Calculated properties

compound; symmetry; case; theory; remark; result
rhombohedral ordered Mg0.25Cd0.75S0.5Se0.5; R3m, no. 160; +1% (0001) biaxial strain; DFT-HSE06; -; lowest optical phonon frequency at Γ (imaginary shown as negative) 42.97 cm^-1
hexagonal AlPdTi; P63/mmc, no. 194; +1% (0001) biaxial strain; OFR2; -; mean atomic volume 15.2 Å^3/atom
monoclinic ordered Sn0.25Si0.375Ge0.375; Pm, no. 6; +2% axial strain in the [001] direction; SevenNet-0 (machine-learned potential); without LO-TO splitting; ω_max(Γ) 339 cm^-1
CsNbCl6; R-3; -; PET-MAD-S 1.6 (machine-learned potential); without LO-TO splitting; ω_max(Γ) 355 cm^-1
tetragonal AlGa2PAs2; I-4m2, no. 119; +0.8% (001) biaxial strain; DFT-r2SCAN; -; "lowest optical phonon frequency at Γ (imaginary shown as negative) 90.50 cm^-1; lattice thermal conductivity (κxx + κyy + κzz)/3 at 300 K 44.07 W/(m K); basal-plane (⊥ c) lattice thermal conductivity at T = 300 K 49.49 W/(m K); lattice thermal conductivity (κxx + κyy + κzz)/3 at 300 K with one isotope per element 45.24 W/(m K)"
NaAgS; F-43m; -; DFT-r2SCAN; -; enthalpy of formation -0.69 eV per atom
orthorhombic ordered BeCdSe0.5Te1.5; Amm2, no. 38; -; PET-OMat-S (machine-learned potential); -; mean atomic volume 27.4 Å^3/atom
trigonal In3AsSb2; P-3m1, no. 164; -; PET-MAD-S 1.6 (machine-learned potential); -; mean atomic volume 26.4 Å^3/atom
Ti4C2SbTe; P-6m2; on the lattice of Hf4C2SbTe; rVV10; -; N(E) within ~0.2 eV of EF 0.660 states/eV per atom
CsYSSe; R3m; -; DFT-r2SCAN; -; enthalpy of formation -2.08 eV per atom
orthorhombic BAl4As4Sb; Imm2, no. 44; -; optB88-vdW; doubtful: it includes the strain energy of another functional's geometry; enthalpy of formation -0.23 eV per atom
trigonal ScKS2; P-3m1, no. 164; -; mBJ; -; conduction-band effective mass 1.02 m0